First-principles data

HSE06 predicts that Al<sub>3</sub>Ti<sub>2</sub>ZrHf (Amm2, no. 38) has a DOS within ~0.4 eV of E<sub>F</sub> of 0.427 states/eV per atom.

r²SCAN+SOC gives vanadium incorporated on the Ta sublattice (site 1 of 3) in MoTa<sub>6</sub>C<sub>7</sub> (C2/m, no. 12) (on 1 of 18 sublattice sites) a DOS within ~0.4 eV of E<sub>F</sub> of 0.328 states/eV per atom.

vdW-DF gives a neutral Pt-on-Al antisite in Al<sub>2</sub>PtSrSi (I4mm, no. 107) (25-atom supercell) a DOS within ~0.4 eV of E<sub>F</sub> of 0.346 states/eV per atom.

N12 gives the neutral Se self-interstitial in Cu<sub>2</sub>CaSb<sub>2</sub>O<sub>4</sub>Se<sub>2</sub> (I4/mmm, no. 139) (44-atom supercell) a DOS within ~0.4 eV of E<sub>F</sub> of 0.290 states/eV per atom.

OFR2 gives a neutral Zr-on-Pt antisite (next to 3 Se and 3 Te) in ZrPtSe2Te2 (P3m1) (36-atom cell) a DOS within ~0.4 eV of E<sub>F</sub> of 0.357 states/eV per atom.

r²SCAN+SOC predicts that Mo incorporated on the W sublattice (next to 2 S and 4 Se) in W<sub>3</sub>TaS<sub>5</sub>Se<sub>3</sub> (Pm, no. 6) (on 1 of 6 sublattice sites) has a DOS within ~0.4 eV of E<sub>F</sub> of 0.211 states/eV per atom.

MS-B86bl predicts that Ni<sub>7</sub>Cr (P-6m2, no. 187) has a DOS within ~0.4 eV of E<sub>F</sub> of 1.338 states/eV per atom, a spin polarization near the Fermi level of -22.82 % and a largest single-site spin moment (m<sub>max</sub>) of 2.382 Bohr magnetons.

HSE06 gives a neutral Ca vacancy in CaCo2SiGe (I4mm) (25-atom cell) a DOS within ~0.4 eV of E<sub>F</sub> of 0.299 states/eV per atom.

HSE06 predicts that Ta3Pt5 (Cmmm) has a DOS within ~0.4 eV of E<sub>F</sub> of 0.481 states/eV per atom.

vdW-DF-cx predicts that Al<sub>3</sub>PdCa<sub>3</sub>Ge<sub>2</sub> (P31m, no. 157) has a DOS within ~0.4 eV of E<sub>F</sub> of 0.378 states/eV per atom.

r2SCAN predicts that Ga incorporated on the Si sublattice in Ti<sub>10</sub>Ge<sub>3</sub>Si<sub>3</sub> (P-62m, no. 189) (on 1 of 6 sublattice sites) has a DOS within ~0.4 eV of E<sub>F</sub> of 0.648 states/eV per atom.

r²SCAN+SOC predicts that Zn incorporated on the Ag sublattice (site 2 of 6) in Al<sub>5</sub>Ag<sub>3</sub> (P3m1, no. 156) (16.7% Zn substitution) has a DOS within ~0.4 eV of E<sub>F</sub> of 0.336 states/eV per atom.

LAK predicts that MgRuFeP2 (I-4m2) has a DOS within ~0.4 eV of E<sub>F</sub> of 0.503 states/eV per atom.

PBEsol gives Cd incorporated on the Mg sublattice (next to 4 Pt and 4 Rh) in Pt<sub>2</sub>RhMg<sub>3</sub> (P-3m1, no. 164) (on 1 of 24 sublattice sites) a DOS within ~0.4 eV of E<sub>F</sub> of 0.245 states/eV per atom.

HSE06 gives a neutral vacancy on the Ti sublattice in TiZr<sub>3</sub>O (Pm-3m, no. 221) (35-atom supercell) a DOS within ~0.4 eV of E<sub>F</sub> of 0.656 states/eV per atom.

HSE06 gives In<sub>2</sub>NiPd<sub>9</sub> (P4/mmm, no. 123) a DOS within ~0.4 eV of E<sub>F</sub> of 0.436 states/eV per atom.

SOGGA gives Sc incorporated on the Ta sublattice (14-fold site) in Ta<sub>3</sub>Zr<sub>2</sub>Ge<sub>4</sub> (P2<sub>1</sub>/c, no. 14) (on 1 of 12 sublattice sites) a DOS within ~0.4 eV of E<sub>F</sub> of 0.325 states/eV per atom.

AM05 predicts that a neutral vacancy on the Ir sublattice in Ni<sub>3</sub>IrSi<sub>4</sub> (R3, no. 146) (32-atom supercell) has a DOS within ~0.4 eV of E<sub>F</sub> of 0.363 states/eV per atom.

r²SCAN+SOC gives PbO<sub>2</sub> (lead dioxide) (Pnma, no. 62) (remark: doubtful: the average over energy may be far from the value at the Fermi level itself, and can even change the other way) a DOS within ~0.4 eV of E<sub>F</sub> of 0.543 states/eV per atom.

MS-PBEl gives ScLaC (Pmmn, no. 59) a DOS within ~0.4 eV of E<sub>F</sub> of 0.852 states/eV per atom.

r2SCAN gives Ga<sub>2</sub>PdPtTi<sub>2</sub> (P-6m2, no. 187) a DOS within ~0.4 eV of E<sub>F</sub> of 0.636 states/eV per atom.

HSE06 predicts that Li incorporated on the Mg sublattice in Pd<sub>3</sub>La<sub>2</sub>MgAs<sub>4</sub> (P-4m2, no. 115) (on 1 of 4 sublattice sites) has a DOS within ~0.4 eV of E<sub>F</sub> of 0.274 states/eV per atom.

HSE06 gives NbTiCAs (P-6m2, no. 187) a DOS within ~0.4 eV of E<sub>F</sub> of 0.237 states/eV per atom.

MS0 predicts that TiZrCSe (P6<sub>3</sub>mc, no. 186) has a DOS within ~0.4 eV of E<sub>F</sub> of 0.272 states/eV per atom.

HSEsol gives a neutral vacancy on the Si sublattice (site 5 of 5) in Si<sub>5</sub>C (P2/m, no. 10) (48-atom supercell) a DOS within ~0.4 eV of E<sub>F</sub> of 0.071 states/eV per atom.

r²SCAN+SOC gives the neutral C interstitial in GaHf<sub>3</sub>N<sub>2</sub> (P6<sub>3</sub>/mmc, no. 194) (48-atom supercell) a DOS within ~0.4 eV of E<sub>F</sub> of 0.339 states/eV per atom.

PBEsol predicts that In substituting for Pd in PdAu2Zn5 (C2/m) (1 in 4) has a DOS within ~0.4 eV of E<sub>F</sub> of 0.235 states/eV per atom.

HSE06 gives the neutral Rh self-interstitial in RhZr<sub>6</sub>Sb<sub>2</sub> (P31m, no. 157) (27-atom supercell) a DOS within ~0.4 eV of E<sub>F</sub> of 0.543 states/eV per atom.

MS-B86bl predicts that Zr<sub>2</sub>Pd<sub>3</sub>CoSi<sub>4</sub> (C222, no. 21) has a DOS within ~0.4 eV of E<sub>F</sub> of 0.428 states/eV per atom, a spin polarization near the Fermi level of 5.75 %, a largest single-site spin moment (m<sub>max</sub>) of 1.125 Bohr magnetons and an excess enthalpy over a mechanical mixture of I4/mmm Co<sub>2</sub>ZrSi<sub>2</sub> and I4/mmm Pd<sub>2</sub>ZrSi<sub>2</sub> of 14.59 meV per atom.

r2SCAN predicts that Cu substituting for Cr in MgCrIn5 (P4/mmm) (1 in 4) has a DOS within ~0.4 eV of E<sub>F</sub> of 0.380 states/eV per atom, a spin polarization near the Fermi level of -2.55 %, a net μ<sub>spin</sub> per cell of 3.549 Bohr magnetons and a largest single-site spin moment (m<sub>max</sub>) of 3.694 Bohr magnetons.

rSCAN gives Pd incorporated on the Pt sublattice in Pt<sub>3</sub>Rh (Pm-3m, no. 221) (16.7% Pd substitution) a DOS within ~0.4 eV of E<sub>F</sub> of 1.555 states/eV per atom.

HSE06 predicts that Pt<sub>2</sub>Ni<sub>3</sub>U (Imm2, no. 44) has a DOS within ~0.4 eV of E<sub>F</sub> of 0.669 states/eV per atom.